{"formula": "InP", "sg": "F-43m", "case": "Se on P's site at the In core of the 30° Shockley partial, Burgers vector 1/6⟨112⟩, line along ⟨110⟩, glide plane (111), core structure: glide set, with its core atoms paired along the line, one defect per 16.7 Å of line", "xc": "HSE06 on r²SCAN geometries", "remark": "the same calculation in r2SCAN missed its lab check in Si; includes the potential of a charged line, which depends on the cell", "E_b to the dislocation (E_b > 0 attractive), E_F − E_VBM = 0.83 eV [eV]": 0.29, "E_b to the dislocation (E_b > 0 attractive), E_F − E_VBM = 1.33 eV [eV]": 0.29}
{"formula": "the aqueous cleavage of the Si-H bond of SiH2(NH2)-H (a cluster model of hydrogen-rich nitride or polysilazane) by F⁻", "case": "3 further explicit waters, etchant at 1 mol/L, associative path", "xc": "PBE0-D3(BJ)/SMD//B3LYP-D4", "remark": "this method missed its lab check; the change with temperature is unreliable", "per-bond log10 TST rate (rate in s⁻¹) for 1 M etchant at T = 80 °C": 1.6}
{"formula": "monoclinic (P21/c) HfO2 with Y on 12.5% of the cation sites and W on 6.25% of the cation sites", "case": "stress-free, one quasi-random Hf26Y4W2O64 cell", "xc": "r²SCAN+rVV10", "ε_r^S (static, mean)": 18.5, "lowest principal clamped static permittivity ε^S": 14.8, "intermediate principal static dielectric constant at constant strain": 19.5, "highest principal component of the static clamped-strain permittivity": 21.2}
{"formula": "first transition state in the aqueous oxidation of the Ge-Si bond of Ge(OH)3-SiH3 (a cluster model of SiGe) by H2O2 with F⁻", "case": "3 further explicit waters, etchant at 1 mol/L, its parts already together, multistep oxidation; at this point: Si-F forms", "xc": "B3LYP-D4/C-PCM", "Ge–Si(leaving group) distance [angstrom]": 2.386, "magnitude of the imaginary vibrational frequency [1/cm]": 126}
{"formula": "zinc-blende ZnS", "sg": "F-43m", "case": "Pb on Zn's site", "xc": "DD-RSH-CAM", "emission FWHM at 300 K for electron capture in charge state +1 [eV]": 0.41}
{"formula": "reaction SiH3CH3* → CH3* + SiH3* on Si-terminated PtSi(011) (axes b < a < c) precovered with 5.1 F per nm²", "case": "simulation cell of 1.58 nm² in the surface plane", "xc": "rev-vdW-DF2", "remark": "this method missed its lab check on clean surfaces' barriers; it binds differently on the clean surface", "transition-state destabilisation relative to the clean surface, both energies referenced to the gas (positive = less stable) [eV]": 0.77}
{"formula": "cubic CdS", "sg": "F4̄3m", "case": "Re atom occupying a Cd lattice site (Re(Cd)), at chemical potentials of 0 eV (Re) and 0 eV (Cd) with respect to the elemental reference phases", "xc": "r²SCAN with HSE06 band edges", "remark": "not checked against measurements", "defect formation energy at the valence band maximum (q = +2) [eV]": 1.09, "defect formation energy at the valence band maximum (q = +1) [eV]": 2.14, "formation energy (E_F = E_g/2) [eV]": 3.19}
{"formula": "Si(100)-2×1 with the dangling bond of every dimer atom saturated by one H", "case": "etch step (*Si)2(*SiH)Si• + SF4(g) → (*Si)2(*SiH)SiF + SF3(g) (the dangling bond taking F from SF4), periodic slab with a lateral area of 1.18 nm²", "xc": "RPBE//r²SCAN+rVV10", "remark": "not checked against measurements; a structure isn't fully relaxed", "ΔE_rxn with reactants and products at infinite separation [eV]": -1.76, "desorption energy of the gas-phase product [eV]": -0.68}